Simulation summary

BaFe2GeSe6 (I222) by r2SCAN => V/N 29.4 A^3/atom
ScGeO2(BO3) (Pnnm) by r2SCAN => V/N 11.7 A^3/atom
Y2Co2Se5 (P-4m2) by r2SCAN+rVV10 => V/N 23.2 A^3/atom
C14 Laves phase NbFe2 by r2SCAN => V/N 13.7 A^3/atom